DFT results

Ca2LaSbO6 [P21/c]
functional: r2SCAN+SOC
r2SCAN-calculated gap including spin-orbit effects: 4.29 eV

monoclinic Ba2BiTaO6
functional: DFT (r2SCAN)
second-order elastic constant C46: -2.7 GPa